Simulation summary

1. CdTe, Cd vacancy paired with a Cl-for-Te substitution, charge -1, atom: Cd with 1 Cl at 2.74 Å and 3 Te at 2.82 Å, 2.7 Å from the defect: PBEsol ΔSCF on r2SCAN geometries (remark: such values missed their lab check, which had only other elements) Cd 3d binding energy shift with respect to the pristine bulk 0.04 eV